Relaxed structures from a DFT study of Mo on Al's site near the interface of amorphous Al2O3 on amorphous InGaZnO4

They can include metastable forms and reference structures, such as a clean host or a free molecule. Learned potentials proposed many of the starting structures, and made any amorphous part.

A periodic cell (Al51Ga20In20MoO158Zn20, charge +3), relaxed in r2SCAN:
270
Lattice="11 0 0 0 11 0 0 0 25.6374" pbc="T T T"
O 0.215 9.892 0.134
Ga 8.881 3.1 0.532
In 2.6 3.969 0.49
Zn 3.469 0.604 0.654
O 5.931 7.236 0.782
Zn 6.88 10.905 0.867
In 9.417 8.927 0.999
Ga 5.699 5.043 1.109
O 3.901 5.489 1.088
In 10.93 6.021 1.142
O 5.783 3.111 1.242
O 9.07 4.854 1.175
In 3.346 7.537 1.21
O 1.239 7.743 1.198
O 3.223 9.814 1.546
O 0.438 0.804 1.704
O 2.96 2.215 1.688
Zn 1.331 9.887 1.856
O 9.335 2.23 2.126
Zn 0.271 2.752 2.079
O 1.067 4.504 2.115
O 8.536 10.466 2.236
O 5.666 0.149 2.404
O 9.555 7.337 2.45
Ga 5.691 1.983 2.615
O 6.353 5.486 2.84
Ga 10.028 0.415 2.887
Zn 8.401 5.61 2.913
O 4.238 7.64 3.085
O 0.113 9.7 3.393
Ga 2.757 1.989 3.501
In 4.118 9.834 3.518
O 1.022 6.674 3.707
O 7.066 1.949 3.825
O 4.506 2.604 3.928
Zn 8.743 2.795 3.88
Ga 10.651 7.907 3.887
Zn 4.975 4.625 4.034
Ga 1.294 4.845 3.981
O 1.271 2.902 4.096
O 2.729 0.307 4.152
In 7.243 10.823 4.23
O 9.332 4.524 4.312
In 5.983 7.282 4.324
Zn 2.845 7.035 4.36
O 9.974 1.281 4.53
O 5.858 9.33 4.532
O 3.151 5.055 4.551
Zn 1.351 10.095 4.944
O 7.845 6.858 5.053
O 2.822 8.809 5.087
O 6.165 4.164 5.521
O 8.642 9.986 5.507
Ga 5.626 2.382 5.564
Zn 0.089 2.897 5.689
O 10.582 8.071 5.691
O 0.843 4.878 5.897
O 6.488 0.852 5.98
In 8.263 4.991 6.018
O 4.885 6.754 6.081
In 9.712 0.463 6.496
In 2.751 4.126 6.52
O 4.055 2.363 6.614
In 8.636 8.195 6.63
Zn 0.257 6.537 6.708
O 0.772 10.715 6.704
In 3.812 8.322 6.908
O 9.657 2.6 6.991
Zn 2.672 0.905 7.09
O 1.451 2.522 7.144
O 4.072 10.397 7.305
Zn 5.621 5.422 7.392
O 9.397 6.274 7.411
O 1.703 7.679 7.58
In 6.303 10.779 7.702
O 7.367 4.432 7.81
O 6.967 8.765 7.789
Ga 0.779 9.291 7.901
O 8.382 0.384 8.144
O 3.999 4.527 8.105
In 8.038 2.533 8.482
O 6.033 1.859 8.624
Ga 4.372 2.69 8.578
O 10.063 9.018 8.571
In 0.206 3.031 8.802
O 4.149 8.316 9.02
O 3.276 1.162 9.117
Zn 8.488 5.501 9.05
Ga 3.817 10.207 9.229
O 5.914 6.117 9.268
O 1.9 9.754 9.352
O 10.909 1.091 9.5
O 9.388 3.783 9.611
Zn 2.235 7.599 9.555
In 6.264 8.144 9.661
O 5.644 10.378 9.815
O 1.709 3.882 9.946
In 9.315 10.92 9.987
Zn 1.599 0.512 10.122
Ga 9.964 7.885 10.096
O 8.294 7.067 10.22
Ga 4.669 5.271 10.309
O 0.473 6.92 10.334
O 4.55 3.398 10.391
Zn 6.068 1.274 10.535
O 8.019 1.492 10.571
O 3.186 6.408 10.749
Ga 2.878 2.996 11.164
O 9.756 9.357 11.266
In 1.243 5.344 11.527
O 2.163 1.406 11.687
In 9.134 2.855 11.67
O 3.399 9.379 11.772
Zn 7.507 6.292 11.944
O 5.422 5.93 11.993
Ga 4.223 7.509 11.953
O 5.906 8.483 11.955
O 10.928 3.707 12.111
O 5.207 1.219 12.223
Zn 5.027 10.325 12.345
O 8.113 4.553 12.379
O 2.837 4.235 12.497
O 10.123 1.122 12.735
Ga 0.938 1.32 13.029
Ga 9.819 8.918 13.055
O 8.324 7.737 13.221
Ga 2.311 9.165 13.273
Zn 4.365 4.878 13.388
O 0.585 8.294 13.364
O 3.27 7.414 13.496
Ga 5.95 2.032 13.646
O 0.638 5.597 13.614
Ga 6.72 8.465 13.742
O 7.803 2.215 13.752
Al 10.989 4.012 13.847
O 1.531 10.795 13.876
O 5.866 3.834 14.011
Al 7.736 4.085 14.032
O 6.284 10.213 14.053
O 0.975 2.628 14.308
O 9.529 9.939 14.54
Al 0.723 6.994 14.58
In 9.309 1.049 14.726
O 9.47 3.898 14.8
O 7.48 5.602 15.036
O 3.143 9.295 15.094
O 5.782 7.665 15.232
O 5.345 1.47 15.341
O 4.169 5.763 15.311
Al 3.673 7.577 15.304
O 10.281 7.26 15.548
Al 1.961 10.496 15.588
O 2.018 6.811 15.722
Al 6.202 10.953 15.654
O 3.087 3.455 15.784
Al 5.853 5.793 15.819
Al 1.425 2.566 16.038
Al 8.719 6.521 15.959
Al 9.902 8.993 15.99
Al 2.574 5.126 16.066
O 7.856 0.335 16.203
O 2.257 1.038 16.293
Al 4.648 2.831 16.316
O 0.709 4.323 16.325
O 10.532 1.898 16.408
O 8.272 8.262 16.355
O 0.514 9.716 16.365
Al 9.78 3.571 16.598
O 5.75 4.189 16.742
O 5.582 9.788 16.829
Al 6.592 8.268 16.926
O 8.065 2.876 17.187
O 8.978 5.215 17.17
O 4.018 7.691 17.343
O 6.683 6.455 17.387
Al 7.287 4.425 17.555
Al 7.967 1.209 17.729
O 4.363 2.01 17.837
O 2.823 10.236 17.764
O 2.573 5.244 17.874
Al 4.253 9.331 17.899
Al 2.714 1.128 18.108
O 1.574 2.626 18.069
Al 1.073 9.639 18.061
Al 1.004 4.383 18.157
O 10.292 3.528 18.422
Al 2.841 6.877 18.415
O 1.469 7.974 18.504
O 6.546 0.584 18.617
Al 10.94 1.832 18.643
O 10.287 9.125 18.595
O 6.85 8.581 18.717
O 0.931 0.253 18.842
O 9.353 0.84 18.776
O 0.156 5.74 18.987
Al 9.434 5.061 19.137
Al 7.291 6.87 19.168
Al 10.829 7.498 19.225
O 7.514 4.851 19.262
Al 5.212 1.637 19.358
O 9.058 6.889 19.43
O 4.674 9.383 19.746
Al 6.461 10.095 19.681
Al 9.51 10.308 19.66
O 3.501 1.033 19.843
O 3.536 6.686 20.036
O 6.227 2.823 20.275
O 0.529 2 20.417
O 6.088 6.501 20.442
O 8.011 10.094 20.543
Al 1.025 0.29 20.708
Al 6.299 4.661 20.723
O 9.751 4.585 20.84
O 5.688 0.42 20.928
O 0.58 7.425 20.925
Al 4.894 7.791 20.899
O 2.259 9.937 20.863
O 1.548 4.687 21.02
Al 3.919 10.708 20.953
O 10.546 10.335 21.052
Al 3.174 5.389 21.191
O 4.596 4.367 21.35
Al 0.063 5.729 21.315
Al 1.153 3.043 21.636
Al 6.54 1.852 21.736
Al 1.75 8.499 21.754
O 6.093 8.77 21.874
O 3.428 7.904 22.147
Al 9.07 3.717 22.228
O 7.388 4.62 22.18
Al 7.609 9.547 22.165
O 8.269 2.066 22.28
O 1.032 0.488 22.53
O 2.645 2.588 22.512
O 3.876 0.041 22.805
O 10.845 3.295 22.752
Al 10.65 10.241 22.848
O 10.415 6.068 22.913
O 9.133 8.981 22.889
Al 4.066 3.62 22.989
O 3.161 5.335 23.025
O 5.602 2.435 23.135
O 7.075 10.961 23.239
Al 2.457 1.012 23.331
O 0.817 8.88 23.274
Al 3.595 6.912 23.601
Al 9.557 7.395 23.594
Al 8.366 1.129 23.807
Al 5.337 10.912 23.797
Al 7.485 5.137 23.866
O 5.346 6.789 23.854
O 9.913 0.357 24.11
O 8.969 4.169 24.124
O 7.871 6.886 24.122
Al 10.77 4.023 24.321
O 5.237 9.3 24.607
O 3.997 3.282 24.756
O 2.712 7.75 24.824
Mo 6.345 7.93 24.88
O 1.972 0.901 24.995
O 6.385 4.521 25.05
Al 5.73 2.675 25.062
Al 0.995 8.359 25.054
O 0.969 4.954 25.162
O 10.307 7.543 25.194
O 5.267 0.826 25.321
O 7.673 1.913 25.26
Al 0.23 0.774 25.467
O 10.65 2.58 25.47
O 7.63 9.244 25.564

A periodic cell (Al51Ga20In20MoO158Zn20, charge +3), relaxed in r2SCAN:
270
Lattice="11 0 0 0 11 0 0 0 25.6374" pbc="T T T"
O 0.254 9.896 0.132
Ga 8.394 4.04 0.253
In 2.631 3.872 0.519
O 5.62 7.239 0.506
Zn 3.589 0.458 0.723
In 9.456 8.961 0.971
Ga 5.644 5.132 1.126
O 9.064 5.489 1.149
In 3.47 7.528 1.115
O 1.337 7.781 1.17
Zn 8.027 1.19 1.266
O 5.529 3.156 1.313
O 3.817 5.427 1.263
In 0.065 6.108 1.276
O 9.149 2.818 1.506
O 3.253 9.726 1.578
O 0.299 0.888 1.704
O 2.96 2.118 1.73
Zn 0.077 2.828 1.682
Zn 1.387 9.735 1.826
O 1.004 4.393 2.21
O 8.738 10.583 2.172
O 5.463 0.076 2.594
Ga 5.523 1.887 2.557
O 9.556 7.609 2.581
O 6.342 5.577 2.838
Zn 8.413 5.891 3.003
Ga 10.266 0.206 3.072
O 7.313 1.742 3.144
O 4.251 7.65 3.091
Ga 2.724 1.978 3.54
Zn 8.776 2.898 3.52
O 0.314 9.702 3.479
O 0.963 6.654 3.627
In 4.098 9.8 3.582
O 4.527 2.592 3.971
Zn 4.975 4.608 3.962
Ga 1.299 4.822 4.009
Ga 10.691 7.959 3.981
In 7.144 10.776 4.051
O 2.72 0.302 4.208
O 9.318 4.543 4.214
Zn 2.808 7.039 4.258
O 10.009 1.446 4.363
In 5.944 7.255 4.353
O 1.527 2.975 4.48
O 3.175 5.126 4.558
O 5.842 9.29 4.703
O 7.861 6.809 4.989
O 2.796 8.749 5.126
Zn 1.447 10.136 5.093
O 8.674 10.03 5.296
O 6.208 4.096 5.439
Ga 5.492 2.409 5.636
O 6.553 0.958 5.794
Zn 0.024 3.055 5.778
O 10.601 8.161 5.772
O 0.813 4.987 5.919
In 8.266 4.865 5.983
O 4.939 6.757 6.16
In 9.581 0.604 6.307
In 2.701 4.124 6.471
In 8.577 8.211 6.509
O 3.947 2.333 6.653
O 9.372 2.74 6.731
Zn 0.224 6.591 6.795
O 0.704 10.819 6.751
In 3.82 8.317 6.913
Zn 2.52 0.972 7.165
O 1.32 2.634 7.295
O 4.074 10.432 7.264
O 9.339 6.302 7.362
Zn 5.608 5.458 7.456
O 1.667 7.734 7.636
In 6.287 10.834 7.55
O 6.998 8.838 7.747
O 7.315 4.483 7.823
Ga 0.742 9.351 7.919
O 8.392 0.444 8.039
O 3.972 4.523 8.069
O 6.012 1.873 8.544
In 8.026 2.581 8.453
Ga 4.344 2.725 8.597
O 10.058 9.078 8.65
In 0.268 3.118 9.025
Zn 8.467 5.563 9.008
O 4.139 8.356 9.022
O 3.255 1.193 9.137
Ga 3.829 10.257 9.169
O 5.897 6.171 9.322
O 1.907 9.81 9.348
O 9.384 3.822 9.588
Zn 2.233 7.64 9.586
In 6.266 8.21 9.633
O 10.906 1.173 9.658
O 5.66 10.408 9.746
In 9.322 10.905 9.886
O 1.8 3.939 10.076
Ga 9.974 7.908 10.15
Zn 1.605 0.513 10.196
O 8.296 7.096 10.225
O 4.586 3.426 10.406
Ga 4.685 5.303 10.376
O 0.485 6.939 10.405
Zn 6.094 1.248 10.488
O 8.036 1.499 10.511
O 3.195 6.443 10.788
Ga 2.951 2.993 11.255
O 9.754 9.399 11.29
In 1.299 5.382 11.63
In 9.134 2.835 11.683
O 2.196 1.41 11.757
O 3.368 9.385 11.84
Zn 7.523 6.284 11.937
O 5.881 8.525 11.947
O 5.435 5.962 12.048
Ga 4.219 7.541 11.989
O 10.904 3.763 12.146
O 5.236 1.239 12.198
O 8.123 4.547 12.402
Zn 4.991 10.355 12.374
O 2.883 4.232 12.576
O 10.123 1.146 12.772
Ga 0.939 1.296 13.07
Ga 9.803 8.92 13.062
O 8.307 7.739 13.213
Ga 2.272 9.137 13.319
Zn 4.397 4.909 13.44
O 0.555 8.245 13.415
O 3.24 7.384 13.527
Ga 5.958 2.045 13.644
O 0.74 5.54 13.74
Ga 6.699 8.458 13.727
O 7.813 2.215 13.761
Al 10.981 3.99 13.897
O 1.466 10.752 13.921
O 5.888 3.84 14.034
Al 7.754 4.086 14.063
O 6.263 10.204 14.058
O 0.93 2.584 14.364
O 9.515 9.934 14.55
Al 0.715 6.971 14.661
In 9.32 1.062 14.755
O 9.47 3.898 14.867
O 7.479 5.589 15.081
O 3.093 9.26 15.137
O 5.762 7.641 15.221
O 5.341 1.463 15.333
O 4.137 5.728 15.335
Al 3.664 7.543 15.321
O 10.247 7.221 15.578
Al 1.901 10.451 15.637
Al 6.206 10.954 15.65
O 3.072 3.391 15.79
Al 5.832 5.745 15.833
O 2 6.8 15.839
Al 8.698 6.487 16.036
Al 9.864 8.96 15.976
Al 1.4 2.53 16.102
Al 2.5 5.043 16.065
O 7.857 0.332 16.198
O 2.227 0.993 16.316
Al 4.63 2.792 16.339
O 0.704 4.257 16.397
O 8.251 8.242 16.385
O 0.457 9.664 16.435
O 10.497 1.869 16.496
Al 9.834 3.595 16.684
O 5.739 4.147 16.759
O 5.574 9.783 16.82
Al 6.558 8.238 16.909
O 8.07 2.863 17.279
O 8.927 5.19 17.266
O 4.007 7.691 17.296
O 6.63 6.445 17.405
Al 7.258 4.39 17.606
Al 7.989 1.183 17.732
O 2.629 5.164 17.846
Al 4.214 9.33 17.834
O 2.774 10.209 17.797
O 4.362 1.95 17.857
Al 2.69 1.087 18.132
O 1.564 2.546 18.109
Al 1.011 9.606 18.14
Al 2.729 6.851 18.216
Al 1.122 4.314 18.419
O 10.304 3.505 18.521
O 6.561 0.557 18.591
O 1.48 7.987 18.634
Al 10.894 1.788 18.676
O 6.817 8.547 18.705
O 10.284 9.058 18.749
O 9.312 0.769 18.832
O 0.151 5.793 18.772
O 0.873 0.218 18.887
Al 9.552 5.076 19.201
Al 7.255 6.847 19.195
O 7.272 4.892 19.321
Al 10.816 7.42 19.349
Al 5.2 1.536 19.383
O 8.998 6.831 19.493
Al 6.478 10.077 19.623
O 4.652 9.327 19.718
Al 9.477 10.253 19.746
O 3.527 6.586 19.826
O 3.481 0.993 19.858
O 6.169 2.696 20.381
O 1.73 4.32 20.351
O 0.415 1.937 20.478
Al 4.573 7.748 20.613
O 7.958 9.944 20.597
Al 6.249 4.442 20.735
O 6.071 6.753 20.68
Al 0.943 0.26 20.752
O 2.171 9.932 20.842
O 5.69 0.275 20.851
O 9.852 4.666 20.911
Al 3.059 5.295 20.927
O 0.542 7.26 21.048
Al 3.869 10.654 20.961
O 10.458 10.36 21.173
Al 1.312 2.987 21.488
O 4.548 4.471 21.479
Al 1.701 8.472 21.735
Al 6.715 1.64 21.796
Al 0.238 5.589 21.799
O 3.501 8.113 21.982
O 7.261 4.975 22.112
O 8.299 2.444 22.27
Al 7.771 9.694 22.339
Al 8.915 4.295 22.398
O 2.747 2.482 22.466
O 2.37 5.852 22.463
Al 6.615 6.616 22.51
O 6.558 8.475 22.546
O 1.032 0.535 22.561
O 3.935 0.016 22.738
O 0.477 3.94 22.677
Al 4.22 3.358 22.894
O 7.114 0.208 23.032
O 9.934 5.952 22.99
Al 10.675 10.314 22.982
O 5.606 2.26 23.066
O 9.241 9.102 23.111
Al 2.519 0.888 23.34
O 0.878 8.927 23.266
Al 3.463 6.945 23.368
O 5.173 6.632 23.573
Al 9.388 7.409 23.749
Al 5.401 0.223 23.786
Al 8.702 1.804 23.894
O 7.694 6.919 23.993
O 10.007 0.616 24.202
O 9.351 3.639 24.219
Al 0.158 3.937 24.381
O 5.28 9.526 24.529
O 4.129 3.639 24.619
O 2.739 7.725 24.729
Mo 6.326 8.125 24.77
O 2.165 0.511 24.98
Al 1.048 8.355 25.013
O 7.52 1.98 25.205
Al 5.743 2.763 25.167
O 10.356 7.573 25.197
O 5.05 1.067 25.267
O 6.689 4.492 25.328
O 1.054 5.137 25.266
O 0.642 2.568 25.361
Al 0.461 0.745 25.49
O 7.665 8.998 25.549

A periodic cell (Al51Ga20In20MoO158Zn20, charge +3), relaxed in r2SCAN:
270
Lattice="11 0 0 0 11 0 0 0 25.6374" pbc="T T T"
O 0.224 9.909 0.132
Ga 8.393 3.712 0.351
In 2.557 3.938 0.486
O 5.687 7.323 0.47
Zn 3.571 0.534 0.684
Zn 7.12 0.339 0.832
In 9.378 9.009 0.944
Ga 5.658 5.246 1.119
O 8.981 5.293 1.129
In 3.462 7.56 1.091
O 3.831 5.46 1.173
In 10.971 6.127 1.239
O 1.329 7.799 1.172
O 5.766 3.285 1.268
O 3.278 9.794 1.549
O 3.064 2.214 1.647
O 9.144 2.6 1.642
O 0.396 0.885 1.717
Zn 0.044 2.842 1.718
Zn 1.385 9.777 1.828
O 0.981 4.448 2.164
O 8.639 10.601 2.186
O 5.757 0.261 2.309
O 9.568 7.551 2.49
Ga 5.682 2.085 2.598
O 6.339 5.632 2.83
Ga 10.204 0.277 2.983
Zn 8.408 5.833 2.977
O 4.264 7.676 3.045
Ga 2.76 2.025 3.449
O 0.254 9.735 3.447
Zn 8.803 2.88 3.535
In 4.181 9.857 3.474
O 0.963 6.686 3.635
O 7.116 2.049 3.753
O 4.514 2.668 3.923
Ga 10.662 7.978 3.94
Zn 4.959 4.699 4.007
Ga 1.284 4.853 3.987
O 2.793 0.328 4.078
In 7.275 10.93 4.142
O 9.33 4.559 4.242
Zn 2.805 7.097 4.231
O 1.489 2.972 4.331
In 5.982 7.339 4.326
O 9.974 1.404 4.397
O 3.152 5.168 4.541
O 5.931 9.397 4.458
O 7.885 6.876 4.974
Zn 1.491 10.175 4.999
O 2.868 8.815 5.073
O 8.705 10.034 5.383
Ga 5.626 2.432 5.543
O 6.152 4.217 5.497
Zn 0.082 2.975 5.703
O 10.605 8.125 5.737
O 6.516 0.904 5.928
O 0.828 4.937 5.903
In 8.264 4.968 5.967
O 4.973 6.814 6.114
In 9.695 0.539 6.409
In 2.747 4.107 6.443
O 4.061 2.358 6.606
In 8.625 8.232 6.573
Zn 0.243 6.562 6.745
O 0.764 10.764 6.703
O 9.627 2.632 6.936
In 3.795 8.308 6.91
Zn 2.657 0.951 7.128
O 1.437 2.565 7.199
O 4.067 10.409 7.285
Zn 5.623 5.425 7.387
O 9.361 6.303 7.373
O 1.693 7.708 7.601
In 6.298 10.818 7.654
O 7.375 4.435 7.782
O 6.988 8.808 7.758
Ga 0.771 9.327 7.899
O 8.4 0.402 8.091
O 3.983 4.534 8.059
In 8.05 2.545 8.474
O 6.039 1.869 8.614
Ga 4.379 2.72 8.564
O 10.073 9.042 8.605
In 0.227 3.059 8.85
Zn 8.479 5.522 9.016
O 4.146 8.326 9.019
O 3.287 1.18 9.129
Ga 3.826 10.224 9.199
O 5.916 6.123 9.274
O 1.909 9.779 9.348
O 10.915 1.123 9.553
O 9.394 3.803 9.609
Zn 2.232 7.612 9.577
In 6.266 8.159 9.634
O 5.654 10.381 9.787
In 9.328 10.902 9.939
O 1.716 3.889 10.013
Zn 1.608 0.52 10.146
Ga 9.975 7.885 10.119
O 8.298 7.071 10.217
Ga 4.68 5.284 10.333
O 4.558 3.413 10.379
O 0.483 6.917 10.381
Zn 6.089 1.26 10.525
O 8.042 1.487 10.549
O 3.192 6.415 10.77
Ga 2.905 2.983 11.184
O 9.768 9.364 11.278
In 1.264 5.337 11.595
O 2.179 1.395 11.724
In 9.148 2.846 11.68
O 3.381 9.357 11.821
Zn 7.519 6.269 11.942
O 5.43 5.927 12.017
Ga 4.221 7.504 11.982
O 5.89 8.486 11.957
O 5.231 1.214 12.222
O 10.913 3.737 12.18
O 8.116 4.534 12.412
Zn 5.009 10.324 12.361
O 2.866 4.21 12.525
O 10.119 1.122 12.755
Ga 0.936 1.289 13.05
Ga 9.812 8.899 13.059
O 8.312 7.726 13.213
Ga 2.287 9.119 13.305
Zn 4.378 4.872 13.418
O 0.568 8.232 13.407
O 3.255 7.372 13.529
Ga 5.953 2.028 13.661
O 0.755 5.524 13.739
Ga 6.704 8.438 13.74
O 7.806 2.201 13.783
Al 10.997 3.977 13.928
O 1.484 10.742 13.894
O 5.874 3.824 14.048
Al 7.749 4.07 14.072
O 6.263 10.184 14.067
O 0.924 2.547 14.377
O 9.527 9.923 14.544
Al 0.728 6.957 14.653
In 9.319 1.047 14.754
O 9.47 3.879 14.872
O 7.472 5.583 15.074
O 3.093 9.245 15.14
O 5.762 7.634 15.241
O 4.144 5.712 15.339
Al 3.67 7.529 15.327
O 5.341 1.452 15.354
O 10.256 7.211 15.567
Al 1.896 10.443 15.607
Al 6.199 10.938 15.656
O 3.072 3.378 15.792
O 2.007 6.786 15.839
Al 5.838 5.737 15.852
Al 8.707 6.472 16.021
Al 9.872 8.948 15.974
Al 1.405 2.507 16.113
Al 2.504 5.032 16.074
O 7.851 0.307 16.21
O 2.228 0.964 16.328
Al 4.638 2.797 16.347
O 0.702 4.236 16.392
O 8.257 8.229 16.366
O 0.468 9.657 16.424
O 10.493 1.845 16.516
Al 9.829 3.58 16.69
O 5.751 4.147 16.792
O 5.57 9.778 16.838
Al 6.575 8.239 16.916
O 8.934 5.177 17.245
O 8.071 2.845 17.274
O 4.006 7.673 17.327
O 6.648 6.443 17.423
Al 7.28 4.376 17.639
Al 7.981 1.171 17.736
O 4.345 1.968 17.867
O 2.616 5.151 17.857
Al 4.226 9.307 17.865
O 2.794 10.195 17.853
Al 2.692 1.071 18.141
O 1.556 2.528 18.116
Al 1.012 9.596 18.131
Al 2.715 6.837 18.236
Al 1.101 4.3 18.423
O 10.292 3.489 18.531
O 6.545 0.596 18.63
O 1.458 7.974 18.622
Al 10.876 1.764 18.664
O 6.857 8.588 18.699
O 10.275 9.055 18.728
O 9.29 0.735 18.847
O 0.134 5.77 18.783
O 0.871 0.201 18.89
Al 9.505 5.071 19.211
Al 7.279 6.869 19.184
Al 10.806 7.408 19.337
Al 5.184 1.609 19.397
O 7.433 4.85 19.358
O 9.016 6.859 19.478
Al 6.473 10.098 19.642
O 4.696 9.305 19.789
Al 9.442 10.208 19.751
O 3.494 0.985 19.87
O 3.443 6.601 19.875
O 6.074 2.838 20.407
O 1.713 4.295 20.365
O 0.378 1.9 20.48
O 6.029 6.599 20.483
Al 4.622 7.661 20.648
Al 0.916 0.22 20.744
O 7.926 9.915 20.65
Al 6.234 4.692 20.776
O 5.718 0.333 20.901
O 9.836 4.691 20.925
O 2.177 9.907 20.866
Al 3 5.303 20.964
Al 3.87 10.635 20.951
O 0.519 7.257 21.055
O 10.438 10.307 21.17
Al 1.25 2.975 21.477
O 4.498 4.541 21.584
Al 6.696 1.738 21.735
Al 1.718 8.43 21.747
Al 0.206 5.608 21.833
O 3.534 8.06 22.02
O 8.316 2.401 22.22
O 7.23 4.838 22.309
Al 8.956 4.193 22.389
Al 7.751 9.726 22.395
O 2.688 2.466 22.459
O 2.273 5.859 22.496
O 0.989 0.498 22.556
O 3.91 0.028 22.729
O 0.395 3.902 22.677
O 6.427 8.692 22.815
Al 4.16 3.324 22.868
Al 10.657 10.272 22.978
O 7.181 0.292 23.116
O 5.567 2.228 23.073
O 9.906 5.918 23.051
O 9.21 9.071 23.13
Al 2.467 0.868 23.312
O 0.864 8.897 23.274
Al 3.439 6.901 23.395
Al 5.378 0.301 23.716
Al 6.64 5.678 23.737
O 5.134 6.567 23.722
Al 8.61 1.678 23.849
Al 9.343 7.385 23.766
O 9.978 0.578 24.192
O 9.297 3.56 24.228
O 7.696 6.992 24.271
Al 0.078 3.931 24.385
O 4.106 3.584 24.611
O 2.717 7.73 24.731
Mo 6.23 8.365 24.717
O 5.038 9.647 24.67
O 2.151 0.544 24.967
Al 1.021 8.36 25.029
Al 5.72 2.781 25.14
O 6.651 4.562 25.129
O 7.506 2.011 25.244
O 0.987 5.162 25.226
O 10.303 7.593 25.227
O 5.18 1.039 25.312
O 0.602 2.585 25.38
Al 0.43 0.76 25.489
O 7.517 9.428 25.554
